DFT results

With MACE-MPA-0 (machine-learned potential), we obtain for Se substituting for P (SeP) in AlGaNP in Pmm2 (sublattice concentration 1/8) a substitution energy of -0.21 eV.